Computed values

[r2SCAN meta-GGA] AsGa, nearest-neighbor S_As–Mg_Ga pair, charge 0, C3v symmetry, local vibrational mode: the 2nd highest of 2, 2-fold degenerate: isotope shift of the harmonic wavenumber (²⁶Mg in place of ²⁴Mg at the defect's Mg) = -9.2 cm-1
[r2SCAN meta-GGA] OZn, nearest-neighbor N_O–Ag_Zn pair, charge -1, C3v symmetry, local vibrational mode: the only one, 2-fold degenerate (remark: its lab check passed, but had no case like this): isotope shift of the harmonic wavenumber (¹⁵N in place of ¹⁴N at the defect's N) = -17.5 cm-1
[r2SCAN meta-GGA] A-type La2O3, C_La center, charge +1, at a 4-fold site of O, 4-fold site of O and a 4-fold site of O, C1 symmetry, local vibrational mode: the 5th highest of 6, mostly of atoms other than the defect's C (remark: its lab check passed, but had no case like this; the structure may be metastable in r2SCAN): isotope shift of the harmonic wavenumber (¹³C in place of ¹²C at the defect's C) = -1.9 cm-1
[r2SCAN meta-GGA] bixbyite In2O3, nearest-neighbor O_i–Si_In pair, charge +2, C1 symmetry, local vibrational mode: the highest of 5, mainly a stretch of O-O (remark: its lab check passed, but had no case like this): isotope shift of the harmonic wavenumber (¹⁸O in place of ¹⁶O at the defect's O) = -28.5 cm-1, isotope shift of the harmonic wavenumber (¹⁸O in place of ¹⁶O at an O 1.37 Å from the defect's O) = -24.9 cm-1
[r2SCAN meta-GGA] MgO, nearest-neighbor B_Mg–B_Mg pair, charge -1, C2v symmetry, local vibrational mode: the 4th highest of 5, shared by the defect's B and B (remark: its lab check passed, but had no case like this): isotope shift of the harmonic wavenumber (¹⁰B in place of ¹¹B at both of the defect's B) = 26.4 cm-1
[r2SCAN meta-GGA] ordered Hf0.5Zr0.5O2 [#7], nearest-neighbor N_O–Ga_Hf pair, polar orthorhombic phase, Hf and Zr in alternate (001) planes, charge +1, at a 3-fold site of O, C1 symmetry, local vibrational mode: the only one, mainly a stretch of O-N (remark: its lab check passed, but had no case like this): isotope shift of the harmonic wavenumber (¹⁵N in place of ¹⁴N at the defect's N) = -16.6 cm-1, isotope shift of the harmonic wavenumber (¹⁸O in place of ¹⁶O at an O 1.39 Å from the defect's N) = -27.4 cm-1
[r2SCAN meta-GGA] CuAu-I ordered In0.5Ga0.5As [#115], nearest-neighbor V_In–Si_In pair, In and Ga in alternate (001) planes (the real alloy is mostly random), charge -1, Cs symmetry, local vibrational mode: the highest of 3 (remark: a nearby empty level may soften the modes too much): isotope shift of the harmonic wavenumber (³⁰Si in place of ²⁸Si at the defect's Si) = -10.1 cm-1
[r2SCAN meta-GGA] GaN, nearest-neighbor V_N–S_N pair, charge 0, Cs symmetry, local vibrational mode: the 2nd highest of 3, in a phonon gap (remark: its lab check passed, but had no case like this; the structure may be metastable in r2SCAN): isotope shift of the harmonic wavenumber (³⁴S in place of ³²S at the defect's S) = -8.5 cm-1